First-principles data

Q: What does GGA-PBEsol give for NiO in R-3m (-2.25% strain along [11-20], no Poisson relaxation)?
A: The total magnetic moment per atom is 0.0 Bohr magnetons per atom.

Task: estimate the r²SCAN+SOC result for L12 Fe<sub>3</sub>Ga in Pm-3m.
Answer: total magnetic moment per atom 1.8 Bohr magnetons per atom

Task: estimate the r²SCAN result for Mn<sub>3</sub>Ge in I4/mmm (+1% equibiaxial strain in (100)) (remark: not the ground state).
Answer: total magnetic moment per atom 2.4 Bohr magnetons per atom
Experiment gives unstrained Mn3Ge (D0_22, I4/mmm) a saturation moment per atom of 0.23 μB (298 K, composition Mn3.4Ge).

Q: What does HISS give for K2NaCuF6 in Fm-3m?
A: The total magnetic moment per atom is 0.2 Bohr magnetons per atom.

Task: estimate the r²SCAN-L result for CrAu3 in Pm-3m.
Answer: total magnetic moment per atom 1.1 Bohr magnetons per atom

Task: estimate the HSE result for ScMnNiPt in F-43m.
Answer: total magnetic moment per atom 1.5 Bohr magnetons per atom

Task: estimate the CAM-B3LYP result for Cd<sub>3</sub>HgMn<sub>2</sub>Te<sub>6</sub> in P3m1 (remark: not the ground state).
Answer: total magnetic moment per atom 0.8 Bohr magnetons per atom

Q: What does LDA give for L21 TiFe<sub>2</sub>Ga?
A: The total magnetic moment per atom is 0.2 Bohr magnetons per atom.

Task: estimate the LDA result for CoZn in Pm-3m (remark: doubtful).
Answer: total magnetic moment per atom 0.3 Bohr magnetons per atom

Task: estimate the vdW-DF2 result for Fe2Ni in Cmmm.
Answer: total magnetic moment per atom 1.9 Bohr magnetons per atom

Q: What does MS2 give for FeRu<sub>2</sub>Al in R-3m?
A: The total magnetic moment per atom is 0.0 Bohr magnetons per atom.

Q: What does BLYP give for Heusler TiCo<sub>2</sub>Al (+2.4% equibiaxial strain in (001))?
A: The total magnetic moment per atom is 0.3 Bohr magnetons per atom.
Measurements on unstrained TiCo2Al (L2_1, Fm-3m) find a saturation moment per atom of 0.175 μB.